Computed values

crystal & space group & theory & result \\
\hline
Ba$_{2}$PdAu & P4/mmm, no. 123 & r2SCAN meta-GGA & Im ε$_{inter}$ at ħω = 0.5 eV 28; Im ε$_{inter}$ at ħω = 0.75 eV 10; Im ε$_{inter}$ at ħω = 1 eV 3.1; Im ε$_{inter}$ at ħω = 1.25 eV 4.0; Im ε$_{inter}$ at ħω = 1.5 eV 8.5; Im ε$_{inter}$ at ħω = 2 eV 15 \\
FeNi$_{7}$ & Fm$\bar{3}$m, no. 225 & r2SCAN meta-GGA & Im ε$_{inter}$ at ħω = 0.5 eV 58; Im ε$_{inter}$ at ħω = 0.75 eV 39; Im ε$_{inter}$ at ħω = 1 eV 26; Im ε$_{inter}$ at ħω = 1.25 eV 32; Im ε$_{inter}$ at ħω = 1.5 eV 32; Im ε$_{inter}$ at ħω = 2 eV 24 \\
MnNi$_{6}$Al & P4/mmm, no. 123 & r2SCAN meta-GGA & Im ε$_{inter}$ at ħω = 0.5 eV 37; Im ε$_{inter}$ at ħω = 0.75 eV 43; Im ε$_{inter}$ at ħω = 1 eV 34; Im ε$_{inter}$ at ħω = 1.25 eV 29; Im ε$_{inter}$ at ħω = 1.5 eV 24; Im ε$_{inter}$ at ħω = 2 eV 32 \\
La2Mg4PdAg & Amm2 & r2SCAN meta-GGA & Im ε$_{inter}$ at ħω = 3 eV 6.6; Im ε$_{inter}$ at ħω = 5 eV 5.0 \\
Ta4InAlC2 & P-6m2 & r2SCAN meta-GGA & Im ε$_{inter}$ at ħω = 0.5 eV 19; Im ε$_{inter}$ at ħω = 0.75 eV 23; Im ε$_{inter}$ at ħω = 1 eV 25; Im ε$_{inter}$ at ħω = 1.25 eV 22; Im ε$_{inter}$ at ħω = 1.5 eV 24; Im ε$_{inter}$ at ħω = 2 eV 13 \\
SrIrIn$_{6}$ & Pmma, no. 51 & r2SCAN meta-GGA & Im ε$_{inter}$ at ħω = 3 eV 12; Im ε$_{inter}$ at ħω = 5 eV 6.1 \\
ZnIn4Ga & I422 & r2SCAN meta-GGA & Im ε$_{inter}$ at ħω = 3 eV 5.3; Im ε$_{inter}$ at ħω = 5 eV 1.0 \\
Ba$_{2}$Pt$_{3}$ & Cmce, no. 64 & r2SCAN meta-GGA & Im ε$_{inter}$ at ħω = 0.5 eV 24; Im ε$_{inter}$ at ħω = 0.75 eV 19; Im ε$_{inter}$ at ħω = 1 eV 16; Im ε$_{inter}$ at ħω = 1.25 eV 17; Im ε$_{inter}$ at ħω = 1.5 eV 19; Im ε$_{inter}$ at ħω = 2 eV 13 \\
Mg4In3 & Immm & r2SCAN meta-GGA & Im ε$_{inter}$ at ħω = 0.5 eV 65; Im ε$_{inter}$ at ħω = 0.75 eV 44; Im ε$_{inter}$ at ħω = 1 eV 47; Im ε$_{inter}$ at ħω = 1.25 eV 34; Im ε$_{inter}$ at ħω = 1.5 eV 34; Im ε$_{inter}$ at ħω = 2 eV 25 \\
Zr$_{4}$NiAg & P4/mcc, no. 124 & r2SCAN meta-GGA & Im ε$_{inter}$ at ħω = 3 eV 13; Im ε$_{inter}$ at ħω = 5 eV 7.6 \\
MgPtAl & Pnma, no. 62 & r2SCAN meta-GGA & Im ε$_{inter}$ at ħω = 0.5 eV 75; Im ε$_{inter}$ at ħω = 0.75 eV 53; Im ε$_{inter}$ at ħω = 1 eV 41; Im ε$_{inter}$ at ħω = 1.25 eV 31; Im ε$_{inter}$ at ħω = 1.5 eV 22; Im ε$_{inter}$ at ħω = 2 eV 13 \\
KNi2S2 & I4/mmm & r2SCAN meta-GGA & Im ε$_{inter}$ at ħω = 3 eV 0.71; Im ε$_{inter}$ at ħω = 5 eV 6.6 \\
RhPt$_{2}$Zn & P4/mmm, no. 123 & r2SCAN meta-GGA & Im ε$_{inter}$ at ħω = 0.5 eV 78; Im ε$_{inter}$ at ħω = 0.75 eV 49; Im ε$_{inter}$ at ħω = 1 eV 54; Im ε$_{inter}$ at ħω = 1.25 eV 52; Im ε$_{inter}$ at ħω = 1.5 eV 38; Im ε$_{inter}$ at ħω = 2 eV 18 \\
Ba$_{2}$Ga$_{4}$AlGe$_{3}$ & P$\bar{4}$m2, no. 115 & r2SCAN meta-GGA & Im ε$_{inter}$ at ħω = 0.5 eV 47; Im ε$_{inter}$ at ħω = 0.75 eV 39; Im ε$_{inter}$ at ħω = 1 eV 31; Im ε$_{inter}$ at ħω = 1.25 eV 23; Im ε$_{inter}$ at ħω = 1.5 eV 22; Im ε$_{inter}$ at ħω = 2 eV 24 \\
TiTa$_{5}$W$_{2}$ & I4/mmm, no. 139 & r2SCAN meta-GGA & Im ε$_{inter}$ at ħω = 3 eV 17; Im ε$_{inter}$ at ħω = 5 eV 19 \\
Ca2Pt3Ga5 & Ibam & r2SCAN meta-GGA & Im ε$_{inter}$ at ħω = 0.5 eV 75; Im ε$_{inter}$ at ħω = 0.75 eV 42; Im ε$_{inter}$ at ħω = 1 eV 38; Im ε$_{inter}$ at ħω = 1.25 eV 32; Im ε$_{inter}$ at ħω = 1.5 eV 24; Im ε$_{inter}$ at ħω = 2 eV 15 \\
Co$_{2}$RhSe$_{6}$ & C2/m, no. 12 & r2SCAN meta-GGA & Im ε$_{inter}$ at ħω = 3 eV 17; Im ε$_{inter}$ at ħω = 5 eV 6.5 \\
Ta$_{5}$Nb$_{4}$Mo & P4/mmm, no. 123 & r2SCAN meta-GGA & Im ε$_{inter}$ at ħω = 0.5 eV 41; Im ε$_{inter}$ at ħω = 0.75 eV 14; Im ε$_{inter}$ at ħω = 1 eV 10; Im ε$_{inter}$ at ħω = 1.25 eV 10; Im ε$_{inter}$ at ħω = 1.5 eV 11; Im ε$_{inter}$ at ħω = 2 eV 13 \\
MgRhAuIn & P4mm, no. 99 & r2SCAN meta-GGA & Im ε$_{inter}$ at ħω = 3 eV 9.7; Im ε$_{inter}$ at ħω = 5 eV 5.7 \\
ScMgPdCu & F$\bar{4}$3m, no. 216 & r2SCAN meta-GGA & Im ε$_{inter}$ at ħω = 0.5 eV 113; Im ε$_{inter}$ at ħω = 0.75 eV 26; Im ε$_{inter}$ at ħω = 1 eV 9.7; Im ε$_{inter}$ at ħω = 1.25 eV 5.5; Im ε$_{inter}$ at ħω = 1.5 eV 4.0; Im ε$_{inter}$ at ħω = 2 eV 3.6 \\
TiTaBi & P4/nmm, no. 129 & r²SCAN+rVV10 & Im ε$_{inter}$ at ħω = 3 eV 17; Im ε$_{inter}$ at ħω = 5 eV 11 \\
Pt$_{2}$NiIn & P4/mmm, no. 123 & r2SCAN meta-GGA & Im ε$_{inter}$ at ħω = 0.5 eV 29; Im ε$_{inter}$ at ħω = 0.75 eV 58; Im ε$_{inter}$ at ħω = 1 eV 52; Im ε$_{inter}$ at ħω = 1.25 eV 33; Im ε$_{inter}$ at ħω = 1.5 eV 37; Im ε$_{inter}$ at ħω = 2 eV 26 \\
Mg8RhAu2 & C2/m & r2SCAN meta-GGA & Im ε$_{inter}$ at ħω = 0.5 eV 94; Im ε$_{inter}$ at ħω = 0.75 eV 58; Im ε$_{inter}$ at ħω = 1 eV 38; Im ε$_{inter}$ at ħω = 1.25 eV 22; Im ε$_{inter}$ at ħω = 1.5 eV 14; Im ε$_{inter}$ at ħω = 2 eV 15 \\
TiNbB$_{2}$ & Amm2, no. 38 & r2SCAN meta-GGA & Im ε$_{inter}$ at ħω = 0.5 eV 15; Im ε$_{inter}$ at ħω = 0.75 eV 15; Im ε$_{inter}$ at ħω = 1 eV 18; Im ε$_{inter}$ at ħω = 1.25 eV 20; Im ε$_{inter}$ at ħω = 1.5 eV 22; Im ε$_{inter}$ at ħω = 2 eV 20 \\